Computed values

1. ordered Mg₀.₁₂₅Cd₀.₂₅Zn₀.₆₂₅O (space group Pm), neutral Zn vacancy defect (VZn) (site 3 of 5), 32-atom host supercell, chemical potentials taken from the elemental phases: r2SCAN+D3(BJ)-ATM ΔE_f 6.44 eV